[r2SCAN] Al2Ba4Te2S5 (space group P4/mbm), neutral point defect V_S, S-rich: E_form = 3.89 eV
[r²SCAN+rVV10] InAsSe (space group Pnma), neutral point defect V_In, In-rich: E_form = 2.58 eV
[r2SCAN] HfBaN2 (space group P4/nmm), neutral point defect V_N, N-rich: E_form = 3.60 eV
[r2SCAN] clinopyroxene MgGeO3 (space group C2/c), neutral Mg vacancy, Mg-rich: E_form = 9.98 eV
[r²SCAN+U] CoNa4O3 (space group Cc), neutral point defect V_O, O-rich: E_form = 4.52 eV
[r2SCAN] ZnK2Te2 (space group Ibam), neutral point defect V_Zn, Zn-rich: E_form = 2.50 eV
[r2SCAN] AlZr2N (space group P6_3/mmc), neutral point defect V_N, N-rich: E_form = 4.83 eV
[r2SCAN] cubic quadruple perovskite Mn7CaO12, neutral point defect V_O, O-rich: E_form = 3.87 eV
[r2SCAN] Nb4SiC3 MAX phase, neutral point defect V_C, C-rich: E_form = 0.12 eV
[r2SCAN] Fe4MnVSi2 (space group R-3m), neutral point defect v_Fe, Fe-rich: E_form = 0.42 eV
[r2SCAN] BeZnSi2N4 (space group Pc), neutral point defect V_N, N-rich: E_form = 5.36 eV
[r2SCAN] Ga4Pt6Ca (space group P-6m2), neutral point defect V_Ga, Ga-rich: E_form = 1.78 eV
[r²SCAN+rVV10] CdZnTe2 (space group I-42d), neutral Cd vacancy, Cd-rich: E_form = 2.66 eV
[r²SCAN+U] monoclinic NiNaO2, neutral point defect V_Na, Na-rich: E_form = 3.24 eV
[r²SCAN+rVV10] telluronevskite (Bi3TeSe2) (space group P-3m1), neutral point defect V_Se, Se-rich: E_form = 2.10 eV
[r2SCAN] AlPd3Ca2 (space group R-3m), neutral point defect V_Ca, Ca-rich: E_form = 1.34 eV
[r2SCAN] Ag2Pd3S (space group P4_132), neutral point defect V_S, S-rich: E_form = 1.57 eV
[r²SCAN+U] MnCs2F4 (space group I4/mmm), neutral point defect V_Mn, Mn-rich: E_form = 4.55 eV
[r2SCAN] Gd4Si3S12 (space group P2_1/c), neutral point defect V_Si, Si-rich: E_form = 3.73 eV
[r2SCAN] IrCdSr2O6 (space group P2_1/c), neutral point defect V_O, O-rich: E_form = 3.23 eV
[r2SCAN] Fe11Si5 (space group Pm-3m), neutral Fe vacancy, Fe-rich: E_form = 0.38 eV
[r2SCAN] Ir3Y5 (space group P4/ncc), neutral point defect V_Ir, Ir-rich: E_form = 2.28 eV
[r2SCAN] GaAl4Sb5 (space group Imm2), neutral Ga vacancy, Ga-rich: E_form = 2.92 eV
[r2SCAN] HfSc4N4 (space group R-3m), neutral point defect V_N, N-rich: E_form = 4.42 eV
[r²SCAN+rVV10] LiCd2GaTe4 (space group I-4), neutral Cd vacancy, Cd-rich: E_form = 2.68 eV
[r2SCAN] wolframite WNiO4, neutral point defect V_W, W-rich: E_form = 13.37 eV
[r2SCAN] AlNi3O6 (space group R3), neutral point defect V_O, O-rich: E_form = 2.19 eV
[r²SCAN+D4] Bi2SbTe3 (space group P-3m1), neutral point defect V_Te, Te-rich: E_form = 1.76 eV
[r²SCAN+rVV10] Cu2MgIn2S5 (space group C2221), neutral S vacancy, S-rich: E_form = 2.25 eV
[r²SCAN+U] ordered Ni5Sn0.5Ge0.5O10B2 (space group P2_1/m), neutral point defect V_O, O-rich: E_form = 4.46 eV
[r²SCAN+rVV10] ordered CdTe0.5Se0.25S0.25 (space group I-42m), neutral point defect V_Cd, Cd-rich: E_form = 2.89 eV
[r2SCAN] MnCaSrO4 (space group I4mm), neutral point defect V_O, O-rich: E_form = 2.84 eV